First-principles data

| Compound | Case | Functional | Remark | Quadrupole coupling C_Q of ⁷¹Ga [MHz] |
|---|---|---|---|---|
| amorphous InGaZnO4 (a-InGaZnO4) | Ga atom (bonded to 4 O; 3.88 Å from the defect) at an O vacancy holding one H (charge -1; as H on metal; the missing O was bonded to 3 In and 1 Zn; nearest metals Zn at 1.5 Å, Zn at 1.7 Å, Zn at 1.8 Å, Zn at 2.4 Å and Zn at 3.2 Å) | LAK on r2SCAN geometries | such values missed their lab check; a learned potential made the glass; metals trap two of the electrons, and in HSE06 such forms are almost never as stable as charge +1; includes a lasting rearrangement of the glass | -9.3 |
| amorphous indium gallium zinc oxide with an atomic ratio of In:Ga:Zn = 5:1:6 | Ga atom (bonded to 4 O; 3.98 Å from the defect) at interstitial H (charge -1; as a hydroxyl; nearest metals Zn at 2.4 Å, In at 2.6 Å, In at 2.8 Å, In at 2.9 Å and In at 3.1 Å) | LAK on r2SCAN geometries | such values missed their lab check; a learned potential made the glass; metals trap two of the electrons, and in HSE06 such forms are almost never as stable as charge +1; includes a lasting rearrangement of the glass | -14.1 |
| amorphous In-Ga-Zn oxide (In:Ga:Zn = 2:1:2) | Ga atom (bonded to 4 O; 3.69 Å from the defect) at an O vacancy holding one H (charge -1; as H on metal; the missing O was bonded to 1 In, 1 Ga and 2 Zn; nearest metals Ga at 1.5 Å, In at 1.9 Å, Zn at 2.2 Å, In at 3.0 Å and In at 3.6 Å) | LAK on r2SCAN geometries | such values missed their lab check; a learned potential made the glass; metals trap two of the electrons, and in HSE06 such forms are almost never as stable as charge +1 | 12.5 |
| amorphous indium gallium zinc oxide with an atomic ratio of In:Ga:Zn = 1:3:2 | Ga atom (bonded to 4 O; 2.39 Å from the defect) at an O vacancy holding two H (charge +2; as one H on metal and a hydroxyl; the missing O was bonded to 2 Ga and 1 Zn; nearest metals Ga at 1.9 Å, Ga at 2.0 Å, Zn at 2.9 Å, Ga at 3.3 Å and Ga at 3.3 Å) | LAK on r2SCAN geometries | such values missed their lab check; a learned potential made the glass | 15.1 |